## fluorinated bixbyite In2O3(111), with 3.4 bridging F per nm², surface In atom (bonded to 4 O and 2 F; 1.2 Å below the surface's top heavy atom; one of 3 alike)
HSE06 ΔSCF on r2SCAN+rVV10 geometries results
remark: its lab check passed, but had no case like this; its calibration, in a metal, may not carry over
EB(In 3d5/2) (E_vac = 0, calibrated to one experimental line): 450.40 eV

## amorphous InGaZnO4 surface with OH at an areal density of 6.9 nm⁻², surface In atom (bonded to 4 O, and to Cl of the adsorbate; 1.3 Å below the adsorbate-free surface's top heavy atom) beside reacted HCl (split into Cl (on In) and H (on O)), coverage = 0.86/nm2
r2SCAN ΔSCF on r2SCAN+rVV10 geometries results
remark: its lab check passed, but had no case like this; one small patch, and a learned potential made the glass; the surface is metastable, as it has a lower form; its calibration, in a metal, may not carry over; other products may be lower
In 3d5/2 BE (vs. E_vac of the adsorbate-free surface, one-point calibration to experiment): 449.63 eV